Calculated properties

Compound & Symmetry & System & Functional & Remark & Result \\
\hline
BST50 & #123 & on the lattice of BaSrHf2O6 & revPBE & doubtful & hole mass (harmonic mean over directions) 1.294 m_e \\
VTaO$_{5}$ & #11 & at 3 GPa & PBEsol & - & hole mass (harmonic mean over directions) 2.496 m_e \\
MgZn7O8 & Pm & +1.6% uniaxial strain along [010] & PBE & - & hole mass (harmonic mean over directions) 0.547 m_e; energy relative to the unstrained cell 1.165 meV/atom; uniaxial stress, positive in tension 1.888 GPa \\
lithium bismuthate & #167 & - & PBE & doubtful & hole mass (harmonic mean over directions) 0.748 m_e \\
SnGe$_{2}$SiO$_{8}$ & #44 & at 8 GPa & LDA & - & hole mass (harmonic mean over directions) 1.245 m_e \\
Al$_{2}$ScLaO$_{6}$ & #121 & - & PBE & - & hole mass (harmonic mean over directions) 1.076 m_e \\
Zn$_{3}$CdO$_{4}$ & #8 & -1% uniaxial strain along [100] & GLLB-SC & - & hole mass (harmonic mean over directions) 0.612 m_e \\
LuNbO4 & P-4m2 & - & PBEsol & - & hole mass (harmonic mean over directions) 1.446 m_e \\